crystal; symmetry; case; method; remark; result
In5NP3As (010) surface; Cm, no. 8; d_slab = 4.0 Å; HISS; -; calculated band-gap energy 2.80 eV
SrMgAg2Ga2; P-3m1; -; PBEsol; -; "elastic stiffness constant C33 81.76 GPa; elastic stiffness constant C44 23.69 GPa; Poisson's ratio νH in the Hill approximation 0.281; longitudinal sound velocity vl (polycrystalline) 4.028 km/s; speed of sound (shear waves, polycrystal) 2.223 km/s; Debye temperature ΘD from the average sound velocity 265.6 K"
Cu2Al3; P-3m1; Sc substituting for Al (6-fold site), 1 in 27; PBEsol; doubtful; energy of substitution 0.14 eV
V2CSn MAX phase; P63/mmc; (11-20) surface, 6.2 Å film; HISS; -; calculated band-gap energy 0.00 eV
CaPt2Ga2 (100) surface; P4/nmm, no. 129; d_slab = 8.2 Å; HISS+SOC; doubtful: it includes the strain energy of another functional's geometry; γ_surf 1.20 J/m²
AgCu4Al2; -; (100)-oriented slab, approximately 8 Å thick, indexed in the unit cell of the ordered structure; optB88-vdW; -; workfunction 4.36 eV
Hf2Au8Zn (001) surface; Immm, no. 71; d_slab = 12.7 Å; N12; -; D(E) averaged from about 0.2 eV below to about 0.2 eV above EF 0.430 states/eV per atom
Ag2HgGeSTe3; Cm, no. 8; phosphorus atom occupying a sulfur lattice site (P_{S}), site fraction 1/4; SevenNet-l3i5 (machine-learned potential); -; energy of substitution 0.79 eV